Within DFT (r2SCAN), Hg₂MgS₃ (space group #8) is found to have a shear modulus (Hill average) of 16.24 GPa, a Young's modulus (Hill average) of 44.60 GPa, a Poisson's ratio (Hill average) of 0.373, a longitudinal speed of sound in a polycrystal of 3.718 km/s, a transverse speed of sound in a polycrystal of 1.672 km/s and an elastic Debye temperature of 192.4 K.
Mo₄V (space group #166) was studied in SevenNet-0 (machine-learned potential), where its bulk modulus equals 249 GPa.
Within r²SCAN+D3(BJ), the (112̄0) facet of InZnPS (space group #160) (4.0 Å thick film) is found to have a surface energy of 0.6 J/m2.
An atomically thin sheet of TiHf₂Te₆ (space group #12) (N = 2 layers) was studied in rVV10, where its cleavage energy equals 0.4 J/m2.
Within vdW-DF2, an atomically thin sheet of ZrSe₅ (space group #63) (N = 2 layers) is found to have a work function of 5.6 eV.
The (1 1 0) facet of VGeO₄ (space group #109) (6.6 Å thick film) was studied in LDA+U, where its electron affinity equals 5.7 eV.
Within DFT (PBEsol), a neutral vacant selenium site (Va_Se) (next to 3 Cu and 1 Mn) in WMnCu₆Se₈ (space group #115) (32-atom simulation cell, with respect to the elemental phases) is found to have a formation energy of 2.3 eV.
Within OFR2, a neutral vacant tungsten site (Va_W) in AgW₃ (space group #221) (32-atom supercell) is found to have a density of states within about 0.4 eV of the Fermi level of 0.641 states/eV per atom.